Computed values

compound; space group; case; functional; remark; result
Cs5ClI4; Immm; -; DFT-r2SCAN; -; energy of formation -1.96 eV per atom
Ti2CuAl3; R-3m; +0.75% biaxial strain parallel to (11-20); EAM (force field); doubtful: it relaxed to a cell whose proportions differ from the given one's by over 8%; "energy relative to the unstrained cell 0.469 meV/atom; mean in-plane stress, positive in tension 0.621 GPa"
LuGaAl2S6; R3m; -; DFT-r2SCAN; -; "lowest optical phonon at the zone centre (negative if imaginary) 20.54 cm⁻¹; mean electronic relative permittivity 5.278; long-wavelength refractive index (mean over directions) 2.297"
C54 titanium disilicide; -; -1.2% biaxial strain parallel to (001); DFT (LDA); -; density of states within about 0.2 eV of the Fermi level 0.373 states/eV per atom
K2NaTa3O9; P-3m1; -; DFT-HSE06; -; energy of formation -2.73 eV per atom
HgZn3S2Te2; R3m; -; DFT (LDA); -; volume 24.3 Å³ per atom
CsRbCaCl2Br2; I4mm; -; DFT-HSE06; -; calculated band gap 5.81 eV
SrZnOTe; P63mc; +1.5% biaxial strain in (10-10), no Poisson relaxation; DFT-PBEsol; -; calculated smallest direct gap 1.727 eV
YAu4In; Cmmm; -; SOGGA11; -; energy of formation -0.53 eV per atom
Ba2MgS2BrCl; I4mm; -; SevenNet-0 (machine-learned potential); -; bulk modulus 33 GPa
B3AlP3As; Amm2; -; GFN1-xTB (tight binding); without LO-TO splitting; top optical phonon 701 cm⁻¹
Be3Zn3Te4Se2; P1; -; DFT-PBEsol; doubtful: it relaxed to a cell whose proportions differ from the given one's by over 8%; static permittivity 9.9